Calculated properties

| Compound | Symmetry | Method | Density [g/cm³] | Energy above competing phases [meV/atom] | Cohesive energy [eV/atom] |
|---|---|---|---|---|---|
| PbGe₂O₆ | P3̄1m, no. 162 | r2SCAN | 7.67 | 5 | 4.61 |